Calculated properties

When platinum telluride (PtTe) (R-3m, No. 166) is calculated with PBEsol + Boltzmann transport with electron-phonon scattering (remark: the same calculation in r2SCAN missed its lab check; without dispersion, so weakly bound layers or chains may lie too far apart), the ρ_ph along the a axis at 295 K is 10.2 μΩ-cm, the phonon-limited electrical resistivity along c at 295 K is 19.7 μΩ-cm, the resistivity due to phonon scattering at T = 295 K (1/σ_avg, with σ averaged over directions) is 12.1 μΩ-cm and the electron mean free path λ at 295 K, from the ρλ product and the phonon-limited resistivity is 8.82 nm.

When the gas-phase dissociation CH2FCH2F → CH2F + CH2F (parent molecule: 1,2-difluoroethane) is calculated with r2SCAN-D4//ωB97X-D3(BJ) (remark: not checked against measurements), the ΔE_diss(0 K) is 3.58 eV.

We ran scalar-relativistic MP2 on a single gas-phase pair of neutral H and Ba atoms (lowest-lying state found, central collision (b = 0), energy in the centre-of-mass frame) (remark: not checked against measurements) and found that its classical turning point at 3000 eV is 0.115 angstrom.

When an O atom (bonded to 3 In and 1 Ga; 3.19 Å from the defect) at an O vacancy (charge 0; the missing O was bonded to 1 In and 3 Ga; nearest metals In at 1.5 Å, Ga at 1.6 Å, Ga at 2.7 Å, Ga at 2.7 Å and Ga at 3.1 Å) in non-crystalline In-Ga oxide of metal composition In:Ga = 1:1 is calculated with DFT-r2SCAN (remark: not checked against measurements; a learned potential made the glass; includes a lasting rearrangement of the glass; with the core hole its sign may differ), the O 1s binding energy shift without final-state effects, relative to the O average in the defect-free film is 0.46 eV and the initial-state ΔBE(O 1s) vs. the same atom without the defect is 0.02 eV.

When C on Si's site next to a vacancy of O in alpha-quartz SiO2 (P3221) (charge +2, C1 symmetry) is calculated with DFT-r2SCAN (remark: further local modes may be missing), the ⟨d(C–O)⟩ over 3 O neighbors of the defect C is 1.281 angstrom and the net spin magnetic moment is 0 μ_B.

We ran r2SCAN+rVV10 on a regular Al-O bond near the interface of Al2O3 on Al0.25Ga0.75N(0001) (1.6 Å into the amorphous Al2O3 from interface 1, the Ga face, (0001), of Al0.25Ga0.75N against Al2O3, total charge 0, reaction: among the atoms of Al-O + HF, a step that breaks O-Al, Al-F, O-H and Al-F and forms O-H, O-Al, Al-F and Al-F) (remark: one path at one site in one model; not checked against measurements) and found that its ΔE_IS vs. neutral site + HF(g) is -1.27 eV and its final-state energy on the reaction path, measured from the unreacted neutral site and isolated HF is 0.91 eV.

We ran DFT-r2SCAN on an O atom (bonded to 1 In, 2 Ga and 1 Zn; to 2 Ga and 1 Zn without the defect; 3.25 Å from the defect) at an O vacancy holding two H (charge 0; as two H on metals; the missing O was bonded to 2 In, 1 Ga and 1 Zn; nearest metals In at 1.6 Å, Ga at 1.8 Å, Zn at 2.7 Å, In at 3.3 Å and Ga at 3.8 Å) in a-In–Ga–Zn–O with cation ratio In:Ga:Zn = 1:3:2 (remark: such values missed their lab check; a learned potential made the glass; the structure isn't a minimum in HSE06; includes a lasting rearrangement of the glass) and found that its ¹⁷O quadrupolar coupling constant C_Q is 3.16 MHz and its η (EFG) is 0.59.

We ran ωB97X-D3(BJ) on the metathesis reaction RhCl3 + Al(C2H5)3 → Rh(C2H5)Cl2 + Al(C2H5)2Cl in the gas phase (remark: a ground state's spin is unsure) and found that its Rh-C distance (new bond, first product) is 1.96 angstrom, its Mayer bond order (MBO) of the newly formed Rh–C bond in the first product is 1.03 and its Hirshfeld charge q(Rh) in the first product is 0.39 e.